DFT results

Q: What does r2SCAN+rVV10 with independent particles and HSE06's gap give for As2O3 (arsenic trioxide) (No. 43) (gap: HSE06, wavelength: 589, thickness: 500)?
A: The IPA optical dielectric constant is 3.75.

Task: estimate the PBE result for AgO (silver(II) oxide) (No. 141).
Answer: mass density 7.72 g/cm^3, energy relative to the most stable decomposition products 134 meV per atom and atomization energy per atom 2.79 eV atom⁻¹
Measurements on AgO (P21/c) find a density of 7.483 g/cm³ (298 K).

Task: estimate the PBE result for Ce2Ti2Sn2N (I4/mmm).
Answer: formation energy -0.85 eV atom⁻¹

Q: What does PBE give for Zn2AuPtTb2 (No. 26) (remark: 4f moments left out)?
A: The magnetic moment per atom is 0.00 Bohr magnetons per atom.

Task: estimate the r2SCAN+rVV10 result for IrSeI (No. 12).
Answer: calculated VBM–CBM gap 0.92 eV

Q: What does r2SCAN give for Co3HfB2 (No. 166)?
A: The magnetic moment per atom is 0.00 Bohr magnetons per atom.

Q: What does r2SCAN+U give for Li2CoSiO4 (Pc)?
A: The maximum on-site magnetic moment is 2.50 μB, the saturation magnetic polarisation J_s is 0.00 T and the ferromagnetic stabilization energy relative to the lowest competing magnetic order is -3 meV per magnetic atom.

Task: estimate the PBE result for AlKPCl7 (No. 146).
Answer: magnetic moment per atom 0.00 Bohr magnetons per atom